Computed values

TaZrN2 [Pmc2_1] was studied in GGA-PBEsol (remark: without LO-TO splitting), where its top zone-centre optical mode equals 609 cm⁻¹.